Calculations on rhombohedral CdZnSi$_{2}$S$_{6}$ (space group R3) with PBEsol yield a volume of 18.4 Å³/atom.

With PBEsol, we obtain for In3GaAl2N6 (space group P3m1) a volume of 13.1 Å³/atom.